{"formula": "zinc-blende boron nitride", "case": "B_i, charge +1, D2d symmetry", "xc": "r2SCAN", "mean B–N distance (defect B to 2 N neighbours) [Å]": 1.424, "total spin magnetic moment [Bohr magnetons]": 0}